formula & space group & functional & volume [A^3/atom] \\
\hline
MnBi2O6 & P-31m, trigonal & GGA-PBEsol & 12.4 \\